First-principles data

Formula  Space group  Functional  Mean electron mass [m_e]
Ge4SSeTe2  P1  LDA  0.15